Computed values

1. Sr₂ZnS₃ in Pnma, Pm_Sr center, Wyck. 4c, x/a = 0.08, y/b = 0.25, z/c = 0.21: r2SCAN with HSE06 band edges (remark: further charges may be stable) number of unpaired electrons outside 4f shells in charge state +1 0.00, number of unpaired electrons outside 4f shells in charge state 0 1
2. ordered Hf₀.₇₅Zr₀.₂₅O₂ in P1, F_O center, Wyck. 1a, frac. coords. 0.34 0.64 0.6: r2SCAN with HSE06 band edges zero-phonon line energy E_ZPL for capture of a hole by the defect with charge 0 5.07 eV, reorganization energy for hole capture by the q = 0 defect 0.88 eV, average vibrational quantum for hole capture by a center of charge 0 67 meV, lower-bound Huang-Rhys factor for capture of a hole by the defect with charge 0 13.0, classical barrier ΔE_b for non-radiative hole capture in the 0 charge state 5.04 eV, PL band maximum ħω_max for radiative capture of a VBM hole in charge state 0 4.20 eV
3. Ca₃Ti₂O₇ in Cmc2₁, self-trapped hole polaron: r2SCAN meta-GGA energy gain of the trapped state over the delocalized state 0.65 eV, height of the level above the top of the valence band 1.81 eV, lattice distortion energy 1.16 eV
4. antiperovskite Mn3CuN in Pm-3m, dilute Ti solute: r2SCAN meta-GGA (remark: it replaces Mn) enthalpy of solution at saturation 1.41 eV, solute-induced volume change 1.4 Å³ per solute atom, magnetic moment of the solute atom -0.4 Bohr magnetons
5. zircon (ZrSiO₄), P_Si-N_O associate: r2SCAN meta-GGA (remark: N_O–P_Si(+5) may not be converged; the host may rearrange around N_O–P_Si(+5)) metastable (5+/4+) defect level above the top of the valence band -0.27 eV
6. (110) half-Heusler yttrium platinum antimonide surface, terminated by YPtSb over YPtSb, from the bulk band edges: HSE06 hybrid DFT E_vac − E_CBM 3.0 eV
7. (021) TaSe₅ surface in Cmcm, terminated by Se over Se and Se: r2SCAN+rVV10 outward displacement of the outermost Se atoms relative to the slab centre 0.21 Å
8. h-boron nitride, Znᵢ center: r2SCAN+rVV10 with HSE06 band edges number of unpaired electrons (q = +2) 0.00, number of unpaired electrons (q = +1) 1, number of unpaired electrons (q = 0) 0.00, number of unpaired electrons (q = -1) 1
9. YSc3O6 in Ia-3, Mg on Y's site: r2SCAN with HSE06 band edges emission bandwidth at 300 K for electron capture by a center of charge 0 0.68 eV
10. 4H-gallium selenide, neutral V_Se center, under Se-rich growth conditions, 2a site at x = 0, y = 0, z = 0.21: r2SCAN+rVV10 defect formation energy 3.1 eV
11. (110) germanium diselenide surface in Ibam, terminated by Se over Se and 2 Ge: r2SCAN+rVV10 outward displacement of the outermost Se atoms relative to the slab centre 0.01 Å
12. CsSbPo₂ in P2₁/c, Tm_Sb center, at the chemical potential limit most favorable to the defect: r2SCAN+rVV10 with HSE06 band edges E_form at the VBM (q = +2) 0.96 eV, E_form at the VBM (q = 0) 0.81 eV, E_form at the VBM (q = -1) 1.60 eV, E_form at the VBM (q = -2) 2.53 eV
13. Y2GeO5 in C2/c, Ge and Y on each other's sites, charge: 0: r2SCAN meta-GGA swap energy ΔE_swap for two nearby atoms 3.34 eV
14. Bi12SiO20 in I23, Sn on Bi's site: HSE06 hybrid DFT (+/-) defect level above the top of the valence band 2.01 eV, (+/-) defect level below the bottom of the conduction band 1.60 eV
15. (0001) SrSn₃ surface in R3̄m, terminated by Sr over 3 Sn: r2SCAN meta-GGA specific surface energy 0.5 J m⁻²
16. Zn₃SeS₂ in Cc, Al_Zn center, 4a site at x = 0, y = 0.08, z = 0, growth conditions giving the lowest defect formation energy: r2SCAN with HSE06 band edges formation energy (E_F = E_g/2) -0.21 eV
17. ScₓCa₁₋ₓS (x = 0.5) in Fm3̄m, disordered solid solution: r2SCAN meta-GGA average volume per atom 20 Å3/atom
18. alpha-Al2O3 in R-3c, Y on Al's site: HSE06 hybrid DFT net spin moment at charge +1 1 Bohr magnetons, net spin moment at charge 0 0 Bohr magnetons
19. (213̄1) Y₆VO₁₂ surface in R3̄, terminated by O over O and 2 O: r2SCAN meta-GGA outward displacement of the outermost O atoms relative to the slab centre -0.24 Å
20. (101̄) Ba₂Pd(AsO₄)₂ surface in C2/m, terminated by O over O, from the bulk band edges: r2SCAN meta-GGA E_vac − E_CBM 4.4 eV
21. (010) La₄PtAu₃ surface in Pmm2, terminated by La₂PtAu over La₂Au₂: r2SCAN meta-GGA vacuum work function 2.9 eV
22. wurtzite gallium nitride, Fᵢ-S_N associate: HSE06 hybrid DFT (remark: shallow levels aren't counted) most negative stable charge state 0 e
23. γ-In2Se3 in P61, neutral Se vacancy, site 6a at 0.07 0.35 0.15, Se-rich: r2SCAN+rVV10 unrelaxed E_form 2.86 eV, ΔM_net 0.0 Bohr magnetons
24. Be2SeS in I-42d, (102) surface, ending in Be2SeS over Be2SeS, from the bulk band edges: HSE06 hybrid DFT VBM depth below vacuum 6.7 eV
25. SrZn₂As₂ in P3̄m1, Znᵢ center, at the chemical potential limit most favorable to the defect: r2SCAN with HSE06 band edges E_form at the VBM (q = +2) 1.23 eV, E_form at the VBM (q = +1) 1.62 eV, E_form at the VBM (q = 0) 2.36 eV, E_form at the VBM (q = -1) 4.22 eV
26. aluminum antimonide in F4̄3m, O_Sb center: r2SCAN+rVV10 with HSE06 band edges (remark: further charges may be stable) emission bandwidth at 300 K for electron capture by a center of charge +1 0.28 eV
27. (101̄1) BaGa₄O₇ surface in P6₃/m, terminated by O over O and Ga, from the bulk band edges: HSE06 hybrid DFT E_vac − E_CBM 2.6 eV
28. (010) antiferroelectric sodium cyanide surface, terminated by NaCN over NaCN, from the bulk band edges: HSE06 hybrid DFT VBM depth below vacuum 7.7 eV
29. La₂NiPt₀.₇₅Ti₀.₂₅O₆ in P2₁/c, disordered solid solution: r2SCAN+U formation energy -2.7 eV per atom
30. La₂CuGaSe₅ in Cmc2₁, V_La center, Wyck. 4a, frac. coords. 0 0.13 0.38: r2SCAN+rVV10 with HSE06 band edges (2-/3-) defect level above the top of the valence band 0.74 eV, (2-/3-) defect level below the bottom of the conduction band 0.66 eV
31. (010) MgHg₂Se₃ surface in Imm2, terminated by HgSe over MgSe: r2SCAN+rVV10 outward displacement of the outermost Se atoms relative to the slab centre 0.19 Å, outward displacement of the outermost Hg atoms relative to the slab centre -0.60 Å
32. Pt₃RhSe₈ in R3̄m: r2SCAN+rVV10 shortest Rh–Se bond length 2.48 Å, shortest Pt–Se bond length 2.50 Å